Computed values

r2SCAN+rVV10 gives Th4As3Se in Pmmm (remark: 98% if the elements aren't told apart) a share of the equilibrium shape on its main form of face of 64 %. r2SCAN gives Sc3Zr2In3 in Immm, #71 a theoretical band gap of 0.00 eV. r2SCAN gives the (110) surface of Nb4NiSi in P4/mcc (no spin) a surface energy of 2.73 J/m². r2SCAN predicts that Sc2Ir5AlB2 in P4/mbm, #127 has a shear modulus of 140 GPa and a Young's modulus of 354 GPa.